With DD-PBE0 on HSE06 geometries, we obtain for Cl on O's site next to F on O's site in alpha-Al2O3 (space group R-3c) (charge -1, spin 1/2, about C1 symmetry, nucleus: Al with 5 O at 1.83 to 2.23 Å, 2.44 Å from the atom with the most spin) (remark: this charge is never the stable one; the isotropic part lacks core polarization) an isotropic component of the aluminum-27 hyperfine interaction of 806 MHz and an axial part b of the aluminum-27 hyperfine interaction (A∥ = A_iso + 2b) of 28.4 MHz.
With DD-PBE0 on HSE06 geometries, we obtain for Tc_Al in wurtzite AlN (space group P63mc, #186) (charge -2, spin 2, about Cs symmetry, nucleus: Al with 4 N at 1.82 to 1.91 Å, 3.33 Å from the atom with the most spin, mean of 2 alike) (remark: the isotropic part lacks core polarization) an isotropic component of the aluminum-27 hyperfine interaction of 3.71 MHz and an axial part b of the aluminum-27 hyperfine interaction (A∥ = A_iso + 2b) of 0.43 MHz.